DFT results

vacuum-separated ZrO2 (110) slab containing 8 cation layers and constructed from the monoclinic structure (space group P21/c), with 5 H2O taken up on each face per 39 Å² cell by r2SCAN on r2SCAN+rVV10 geometries (remark: not checked against measurements) -> energy measured from the monoclinic (P21/c) bulk and a reservoir of free H2O at 0 K -252.8 meV per cation
a free-standing (110) film of 6 cation layers cut from tetragonal (P42/nmc) Hf0.5Zr0.5O2, indexed on a 3.6 × 3.6 × 5.2 Å cell, Hf and Zr in alternate planes, with 3 H2O taken up on each face per 26 Å² cell by LDA on r2SCAN+rVV10 geometries (remark: not checked against measurements) -> energy measured from the monoclinic (P21/c) bulk and a reservoir of free H2O at 0 K -230.0 meV per cation, ΔE_bulk of the parent phase relative to the m-phase (P21/c) 84.7 meV per cation
a free-standing (011) film of 8 cation layers cut from monoclinic (P21/c) HfO2, with 2 H2O taken up on each face per 37 Å² cell by r2SCAN on r2SCAN+rVV10 geometries (remark: not checked against measurements) -> energy measured from the monoclinic (P21/c) bulk and a reservoir of free H2O at 0 K 44.5 meV per cation